{"compound": "HfSi2O6", "space_group": "C2/c", "system": "interstitial Ag", "method": "r2SCAN", "binding energy of one added Ag atom [eV]": -3.62, "volume that one added Ag atom takes up [Å³]": 14.3, "change of the cell's net moment with one Ag atom added [μB]": 1}
{"compound": "Ca2ZnSi2O7", "space_group": "P-42_1m", "system": "Ag interstitial (Ag_i)", "method": "r2SCAN", "binding energy of one added Ag atom [eV]": -3.16, "volume that one added Ag atom takes up [Å³]": 16.2, "change of the cell's net moment with one Ag atom added [μB]": 1}
{"compound": "SrAl2Ge2O8", "space_group": "C2/c", "system": "Ag interstitial (Ag_i)", "method": "r2SCAN", "binding energy of one added Ag atom [eV]": -3.30, "volume that one added Ag atom takes up [Å³]": 7.6, "change of the cell's net moment with one Ag atom added [μB]": 0.00}
{"compound": "BaTi3Nb4O17", "space_group": "Cmcm", "system": "Ag interstitial (Ag_i)", "method": "r2SCAN", "remark": "may include the filling of a band", "binding energy of one added Ag atom [eV]": -1.95}
{"compound": "zinc silicate (Zn2SiO4)", "space_group": "I-42d", "system": "Ag interstitial (Ag_i)", "method": "r2SCAN", "binding energy of one added Ag atom [eV]": -3.32, "volume that one added Ag atom takes up [Å³]": 31.4, "change of the cell's net moment with one Ag atom added [μB]": 0.00}
{"compound": "zinc-blende Ge0.5Si0.5", "space_group": "F-43m", "system": "Ag interstitial (Ag_i)", "method": "r2SCAN", "remark": "may include the filling of a band", "binding energy of one added Ag atom [eV]": -2.77}
{"compound": "Gd2WO6", "space_group": "P2_12_12_1", "system": "Ag interstitial (Ag_i)", "method": "r2SCAN", "binding energy of one added Ag atom [eV]": -3.45, "volume that one added Ag atom takes up [Å³]": 10.9, "change of the cell's net moment with one Ag atom added [μB]": 1}
{"compound": "Cs2Sr3Cl8", "space_group": "C2/m", "system": "Ag interstitial (Ag_i)", "method": "r2SCAN+rVV10", "binding energy of one added Ag atom [eV]": -2.48, "volume that one added Ag atom takes up [Å³]": -2.4}